additional copper atom in the amorphous Ta50Si20N30 matrix, seeded in the largest open-volume sites and relaxed, site-averaged by r2SCAN meta-GGA (remark: not checked against measurements; a learned potential made the glass) -> solution energy referenced to bulk Cu 0.46 eV
dissociation of RuOBr2 into RuOBr and Br in the gas phase by ωB97M-V//ωB97X-D3(BJ) (remark: not checked against measurements; a ground state's spin is unsure) -> BDE(0 K) 2.86 eV